DFT results

At the PBEsol level, monoclinic Sn$_{3}$SrBaO$_{8}$ (Cm, No. 8) shows a ΔE$_{f}$ of -2.20 eV/atom.
At the PBEsol level, a substitutional vanadium impurity at the Ta site in cubic Co$_{2}$Ta (Fd$\bar{3}$m, No. 227) (1/8 substitution) shows a lattice parameter a of 6.618 Å, a ⟨d⟩ from the doped site to its 16 NNs of 2.746 Å and a volume change per atom of -1.132 %.
According to HSE06, ferroelectric orthorhombic ZrO$_{2}$ has a calculated largest energy gap near the Fermi level of 5.498 eV and a calculated electronic gap between occupied and empty levels of 5.498 eV. Measurements on ZrO2 (phase not stated) find a band gap of 5.8 eV (indirect).
At the PBEsol level, a neutral interstitial B atom in trigonal AlYSi (P31m, No. 157) (supercell of 27 atoms) shows a density of states within about 0.4 eV of the Fermi energy of 0.384 states/eV per atom.
According to PET-OMAD-S (machine-learned potential), Zr substituting for Sc (10-fold site) in Sc2PdZn5 (P21/m) (1 in 8) has a substitution energy of 0.34 eV.
According to optB86b-vdW, a substitutional Nb impurity at the Ti site in hexagonal MoTiS$_{4}$ (P$\bar{6}$m2, No. 187) (25% Nb doping) (remark: doubtful: the average over energy may be far from the value at the Fermi level itself, and can even change the other way) has a density of states within about 0.4 eV of the Fermi energy of 0.329 states/eV per atom.
According to HSE06, the (100) surface of CoPdNi2 (I-4m2) (7.1 Å film) has a vacuum work function of 4.25 eV.
At the HSE06 level, an orthorhombic VTi$_{2}$Ge$_{6}$(001) slab (C222, No. 21) (t$_{film}$ = 6.7 Å) shows a density of states within about 0.2 eV of the Fermi energy of 0.656 states/eV per atom.
At the HSE12s level, a substitutional Bi impurity at the Ru site (site 1 of 2) in 9R-RuBaO$_{3}$ (1/6 substitution) shows a density of states within about 0.4 eV of the Fermi energy of 0.326 states/eV per atom.
According to r2SCAN+rVV10, a 2D slab of monoclinic NiFeSe$_{4}$ (C2/m, No. 12) (number of layers: 2) has a cleavage energy E$_{cl}$ of 0.49 J/m^2.
At the r2SCAN+D4 level, a neutral S interstitial in In2SeS (P3m1) (36-atom cell) shows a calculated largest energy gap near the Fermi level of 0.981 eV and a calculated electronic gap between occupied and empty levels of 0.981 eV.
At the EV93 level, a film with its surfaces parallel to the (11$\bar{2}$0) planes of MgCN$_{2}$ (approximately 8 Å thick, with Ba on the outermost Mg sites) shows a valence band maximum below the vacuum level of 2.25 eV.
According to r2SCAN, rhombohedral Pd$_{6}$Ca$_{8}$Sr (R$\bar{3}$, No. 148) has a density of states within about 0.4 eV of the Fermi energy of 0.433 states/eV per atom.
According to MS2, a trigonal RhLiSe$_{2}$(10$\bar{1}$0) slab (P$\bar{3}$m1, No. 164) (t$_{film}$ = 13.0 Å) has a calculated E$_{gap}$ of 0.56 eV.
According to HSE06, orthorhombic ZrAgYS$_{4}$ (Imma, No. 74) has a ΔE$_{f}$ of -1.64 eV/atom.
According to r2SCAN+D4, a substitutional As impurity at the S site in monoclinic Hg$_{2}$CdSSe$_{2}$ (Cm, No. 8) (1/6 substitution) (remark: doubtful) has a total spin magnetic moment of the cell of 0.391 Bohr magnetons and a maximum local spin moment of 0.085 Bohr magnetons.
At the HSE06 level, a substitutional Si impurity at the Ge site in cubic AuLaSrGe (F$\bar{4}$3m, No. 216) (1/8 substitution) shows a density of states within about 0.4 eV of the Fermi energy of 0.229 states/eV per atom.
According to OFR2, a neutral vacancy on the Ta sublattice in cubic RuV$_{2}$Ta (F$\bar{4}$3m, No. 216) (pure-element reservoirs, 32-atom supercell) (remark: doubtful: it includes the strain energy of another functional's geometry) has an energy of formation of 3.64 eV.
According to r2SCAN, a monoclinic ZnCd$_{2}$SeTe$_{2}$(010) slab (Cm, No. 8) (t$_{film}$ = 8.8 Å) has a valence band maximum below the vacuum level of 5.69 eV.
At the r2SCAN level, monoclinic Ga$_{10}$Rh$_{3}$IrBa$_{2}$ (Cm, No. 8) shows an average distance from Ir to its 7 nearest neighbors of 2.524 Å and an average distance from Rh to its 7 nearest neighbors of 2.517 Å.
At the HSE06 level, Sb substituting for Ga in zinc-blende GaAs (F-43m) (12.5% Sb) (remark: doubtful) shows a total spin magnetic moment of the cell of 0.250 Bohr magnetons and a maximum local spin moment of 0.016 Bohr magnetons.
According to rVV10, a substitutional Te impurity at the S site (next to 3 Pt) in trigonal Pt$_{3}$Sn$_{2}$S$_{2}$Se$_{8}$ (P3m1, No. 156) (1/6 substitution) has a density of states within about 0.4 eV of the Fermi energy of 0.223 states/eV per atom.
At the MS-PBEl level, orthorhombic Pd$_{4}$Ni$_{3}$La$_{2}$ (Fmmm, No. 69) (remark: doubtful: it includes the strain energy of another functional's geometry) shows a ΔE$_{f}$ of -0.48 eV/atom.
According to HSE06, the (110) surface of K2NaCrH6 (Fm-3m) (11.4 Å film) has a calculated E$_{gap}$ of 3.90 eV.